DFT results

At the LDA level, Os2P2NI (Pc) shows a theoretical density of 10.44 g/cm^3, an average nearest-neighbor distance of 2.114 angstrom, a lattice parameter along the a axis of 5.769 angstrom, a unit-cell edge length b of 5.709 angstrom, a c-axis length of 5.995 angstrom and a β (conventional cell) of 109.9 deg. At the PBE level, manganese distannide (Fddd) (remark: not the ground state) shows a theoretical density of 8.076 g/cm^3, an average nearest-neighbor distance of 2.786 angstrom, a lattice parameter along the a axis of 5.445 angstrom, a unit-cell edge length b of 9.552 angstrom, a c-axis length of 18.49 angstrom and an average Mn-site bond length (10 nearest neighbors) of 2.806 angstrom.